DFT results

outward migration of B at the C54-phase TiSi2(131) surface with mixed Si/Ti termination (axes a < b < c, 1.4 B atoms/nm², from its most stable site 2.15 to 4.3 Å deep to that up to 2.15 Å deep) was studied in rev-vdW-DF2 + harmonic transition-state theory (remark: not checked against measurements; the saddle leads to a state with a displaced host atom), where its base-10 logarithm of the rate constant in s⁻¹ at 200 °C equals 6.7, its base-10 logarithm of the rate constant in s⁻¹ at 300 °C equals 7.9 and its base-10 logarithm of the rate constant in s⁻¹ at 400 °C equals 8.7.

Within rev-vdW-DF2 + harmonic transition-state theory, out-diffusion of fluorine at the stepped (211) surface of rhodium (4 F* per cell, areal density 5.6 nm⁻², weakest-binding F emerging from its minimum-energy site ≤ 2.15 Å deep to its minimum-energy surface site, other F* staying adsorbed) (remark: not checked against measurements; metastable, as a structure with a displaced host atom lies lower; the saddle leads to a state with a displaced host atom; almost no barrier, so only a formal rate) is found to have a base-10 logarithm of the rate constant in s⁻¹ at 200 °C of 13.0, a base-10 logarithm of the rate constant in s⁻¹ at 300 °C of 13.1 and a base-10 logarithm of the rate constant in s⁻¹ at 400 °C of 13.1.

inward diffusion of N at the ferromagnetic Co(0001) surface (the most weakly bound atom of an adsorbed layer of 10.5 N atoms/nm² (5 per cell), with the others left on the surface, from its most stable site up to 2.15 Å deep to that 2.15 to 4.3 Å deep) was studied in rev-vdW-DF2 + harmonic transition-state theory (remark: not checked against measurements; metastable, as a structure with another adatom moved lies lower), where its base-10 logarithm of the rate constant in s⁻¹ at 200 °C equals -1.3, its base-10 logarithm of the rate constant in s⁻¹ at 300 °C equals 1.2 and its base-10 logarithm of the rate constant in s⁻¹ at 400 °C equals 2.9.

nitrogen in-diffusion at the stepped Ru(10-15) surface (9.9 N/nm² adlayer (10/cell), weakest-bound atom, subsurface ≤ 2.15 Å deep → 2.15–4.3 Å deep, most stable site of each range, rest on the surface) was studied in BEEF-vdW + harmonic transition-state theory on rescaled rev-vdW-DF2 geometries and vibrations (remark: not checked against measurements), where its base-10 logarithm of the rate constant in s⁻¹ at 200 °C equals -6.9, its base-10 logarithm of the rate constant in s⁻¹ at 300 °C equals -3.4 and its base-10 logarithm of the rate constant in s⁻¹ at 400 °C equals -1.0.

Within rev-vdW-DF2 + harmonic transition-state theory, inward diffusion of O at the Al/Rh-terminated RhAl(110) surface (1.3 O atoms/nm², from its most stable site up to 2.15 Å deep to that 2.15 to 4.3 Å deep) (remark: not checked against measurements) is found to have a base-10 logarithm of the rate constant in s⁻¹ at 200 °C of 8.6, a base-10 logarithm of the rate constant in s⁻¹ at 300 °C of 9.3 and a base-10 logarithm of the rate constant in s⁻¹ at 400 °C of 9.8.

Within RPBE + harmonic transition-state theory on rescaled rev-vdW-DF2 geometries and vibrations, out-diffusion of nitrogen at the stepped (211) surface of iridium (most weakly bound atom of a 9.6 atoms/nm² N adlayer (7 per cell), the rest remaining adsorbed, from its most stable site at a depth of 2.15–4.3 Å to its most stable subsurface site within 2.15 Å of the surface) (remark: not checked against measurements) is found to have a base-10 logarithm of the rate constant in s⁻¹ at 200 °C of -0.6, a base-10 logarithm of the rate constant in s⁻¹ at 300 °C of 1.8 and a base-10 logarithm of the rate constant in s⁻¹ at 400 °C of 3.5.

hydrogen outdiffusion at the copper (100) surface (9 H per cell (15.4 nm⁻²), the most weakly bound one diffusing out from its most stable site within 2.15 Å depth to the most stable surface site while the others stay on the surface, no tunneling) was studied in rev-vdW-DF2 + harmonic transition-state theory (remark: not checked against measurements; a host atom moved far off its site; metastable, as a structure with another adatom moved lies lower; rough, as the saddle is mainly a motion of other atoms; the saddle leads to a state with another adatom moved), where its base-10 logarithm of the rate constant in s⁻¹ at 200 °C equals 8.8, its base-10 logarithm of the rate constant in s⁻¹ at 300 °C equals 9.5 and its base-10 logarithm of the rate constant in s⁻¹ at 400 °C equals 10.0.

Within RPBE + harmonic transition-state theory on rescaled rev-vdW-DF2 geometries and vibrations, inward diffusion of F at the Al-terminated θ-CuAl2(001) surface (the most weakly bound atom of an adsorbed layer of 9.6 F atoms/nm² (7 per cell), with the others left on the surface, from its most stable site up to 2.15 Å deep to that 2.15 to 5 Å deep) (remark: not checked against measurements; the layer reconstructs the surface, and other reconstructions may be lower; a whole plane shifted sideways, so it may depend on the slab's size; metastable, as a structure with a displaced host atom lies lower; a lower minimum on the outer side makes the barrier from there higher; the saddle leads to a state with a displaced host atom) is found to have a base-10 logarithm of the rate constant in s⁻¹ at 200 °C of 6.4, a base-10 logarithm of the rate constant in s⁻¹ at 300 °C of 7.5 and a base-10 logarithm of the rate constant in s⁻¹ at 400 °C of 8.3.